CaPd7 (Fm-3m), neutral Pd vacancy (next to 2 Ca and 10 Pd), 32-atom cell, Pd-rich
functional: PET-MAD-S 1.6 (machine-learned potential)
ΔE_f: 1.16 eV

Ta2W2Se5Te3 (P1), neutral V_Se defect (site 4 of 5), 24-atom cell, μ_i = μ_i(pure element)
functional: PET-MAD-S 1.6 (machine-learned potential)
remark: doubtful: it includes the strain energy of another functional's geometry
ΔE_f: 3.68 eV